Computed values

With DD-PBE0 on HSE06 geometries, we obtain for a defect pair of the F interstitial and Nb replacing Zr (F_i–Nb_Zr) in m-zirconium oxide (charge -2, spin 1, about C1 symmetry) a sum of F atomic spin populations of 0.01 electrons, a sum of Nb atomic spin populations of 1.44 electrons, a sum of O atomic spin populations of 0.41 electrons and a sum of Zr atomic spin populations of 0.14 electrons.